Calculated properties

La2 P1 Sb2 Sc2 [I4/mmm], 121Sb Mössbauer spectrum; r2SCAN+rVV10; δ(Sb) relative to InSb 1.39 mm/s; Sb quadrupole interaction eQV_zz 1.07 mm/s; Vzz(Sb) -2.45 ×10²¹ V/m²; EFG asymmetry (Sb) 0.00
half-Heusler MnIrSb, 121Sb Mössbauer spectrum; DFT-r2SCAN; δ(Sb) relative to InSb 2.34 mm/s; Sb quadrupole interaction eQV_zz 0.00 mm/s
Ga1 O6 Sb1 Zn2 [R3], 121Sb Mössbauer spectrum; DFT-r2SCAN; δ(Sb) relative to InSb 7.91 mm/s; Sb quadrupole interaction eQV_zz -0.21 mm/s; Vzz(Sb) 0.49 ×10²¹ V/m²; EFG asymmetry (Sb) 0.00
Au3 Ba2 In4 Sb1 [P-4m2], 121Sb Mössbauer spectrum; DFT-r2SCAN; δ(Sb) relative to InSb -1.46 mm/s; Sb quadrupole interaction eQV_zz 7.48 mm/s; Vzz(Sb) -17.1 ×10²¹ V/m²; EFG asymmetry (Sb) 0.00
Nb12 Sb1 Sn3 [Pmmm], 121Sb Mössbauer spectrum; DFT-r2SCAN; δ(Sb) relative to InSb 3.25 mm/s; Sb quadrupole interaction eQV_zz -0.01 mm/s
La3Sb2S [Immm], 121Sb Mössbauer spectrum; r2SCAN+rVV10; δ(Sb) relative to InSb 1.08 mm/s; Sb quadrupole interaction eQV_zz 0.34 mm/s; Vzz(Sb) -0.77 ×10²¹ V/m²; EFG asymmetry (Sb) 0.88
Tl2Al2Sb2O7 [P-3m1], 121Sb Mössbauer spectrum; DFT-r2SCAN; δ(Sb) relative to InSb -1.10 mm/s; Sb quadrupole interaction eQV_zz 14.91 mm/s; Vzz(Sb) -34.0 ×10²¹ V/m²; EFG asymmetry (Sb) 0.00
Pd4Cu5Sb [P-1], 121Sb Mössbauer spectrum; DFT-r2SCAN; δ(Sb) relative to InSb 1.64 mm/s; Sb quadrupole interaction eQV_zz -4.23 mm/s; Vzz(Sb) 9.64 ×10²¹ V/m²; EFG asymmetry (Sb) 0.73
As1 Sb1 [R-3m], 121Sb Mössbauer spectrum; r2SCAN+rVV10; δ(Sb) relative to InSb -2.60 mm/s; Sb quadrupole interaction eQV_zz 4.36 mm/s; Vzz(Sb) -9.94 ×10²¹ V/m²; EFG asymmetry (Sb) 0.00
Mg2 Ni1 Ru1 Sb2 [Ibam], 121Sb Mössbauer spectrum; DFT-r2SCAN; δ(Sb) relative to InSb 1.67 mm/s; Sb quadrupole interaction eQV_zz 6.52 mm/s; Vzz(Sb) -14.9 ×10²¹ V/m²; EFG asymmetry (Sb) 0.11
Bi3 Sb1 Ti2 [Fmm2], 121Sb Mössbauer spectrum; DFT-r2SCAN; δ(Sb) relative to InSb -0.62 mm/s; Sb quadrupole interaction eQV_zz 7.53 mm/s; Vzz(Sb) -17.2 ×10²¹ V/m²; EFG asymmetry (Sb) 0.70
B1 Ni1 O5 Sb1 [C2/c], 121Sb Mössbauer spectrum; DFT-r2SCAN; δ(Sb) relative to InSb 8.53 mm/s; Sb quadrupole interaction eQV_zz 2.45 mm/s; Vzz(Sb) 5.59 ×10²¹ V/m²; EFG asymmetry (Sb) 0.99